compound, symmetry, system, method, remark, result, observed
La4PbSb2, #122, (001) plane strained biaxially by +0.8%, DFT-PBE, -, "energy difference ΔE with respect to the unstrained lattice 1.367 meV/atom; average in-plane normal stress (+ tensile, − compressive) 0.781 GPa", -
α-GeS, -, "+3% equibiaxial strain in (100), other strain components zero", DFT-PBEsol, -, electron effective mass 0.30 m_0, -
Cd6S5Se, #115, -, DFT-PBEsol, -, min. optical phonon freq. at Γ (imag. as negative) 33.66 cm⁻¹, -
Ge3Sn3N8, R3, -, PET-OMAD-S (machine-learned potential), without LO-TO splitting, highest-frequency Γ mode without LO–TO splitting 789 cm⁻¹, -
marcasite-type OsP2, -, -, DFT-r2SCAN, -, calculated band gap E_g 0.92 eV, "optical gap 1.2 eV (ceramic, 298 K, approximate, sintered sample, diffuse reflectance)"
Tl3AsS3, #160, -, DFT-PBEsol, -, directional harmonic mean hole mass ⟨1/m_h*⟩⁻¹ 0.367 m_0, -
Ba2TiSnO6, P4/mmm, -0.5% biaxial strain in the (001) plane, DFT-PBE, -, (001) out-of-plane strain 0.346 %, -
HfMoSi4, F222, -, rev-vdW-DF2, -, calculated band gap E_g 0.00 eV, -